First-principles data

r2SCAN+rVV10 predicts that Nb3Mo11P7S14 (space group P321) has a D_calc of 5.47 g/cm3, an energy above the convex hull of competing phases of 39 meV atom⁻¹, a cohesive energy Ec of 5.33 eV atom⁻¹ and a DOS(EF) of 0.15 per eV per atom.